First-principles data

Task: estimate the r²SCAN result for an In atom (neighbours O at 2.10, 2.11, 2.15, 2.17 and 2.29 Å; nearest metal Zn at 3.02 Å; 2.97 Å from the defect) at interstitial H (charge +1; as a hydroxyl; nearest metals Ga at 2.5 Å, In at 2.8 Å, In at 2.9 Å, In at 3.0 Å and In at 3.0 Å) in low-density a-InGaZnO4 model with ρ = 4.75 g·cm⁻³ (remark: not checked against measurements; a learned potential made the glass; includes a lasting rearrangement of the glass; without the cell's charged background, about 0.2 eV higher per unit of positive charge; with the core hole its sign may differ).
Answer: initial-state chemical shift of the In 1s binding energy from its mean in the defect-free film 0.58 eV and In 1s BE shift (initial state only, same atom, defective minus pristine) 0.69 eV